Zr3SiC2 (P63/mmc), (20-21) surface by r²SCAN → surface energy 2.00 J/m²
Cu2SnSe2S (Cmc21, no. 36), temperature: 300 by HSE06 → lattice thermal conductivity along the c axis at room temperature (BTE, HSE06) 5.68 W/m·K
ScSn2 (Cmcm, no. 63) by r²SCAN → bulk modulus B_0 69 GPa
Hg3BeTe4 (P-43m), (100) surface by r2SCAN+rVV10 → ionisation energy 5.23 eV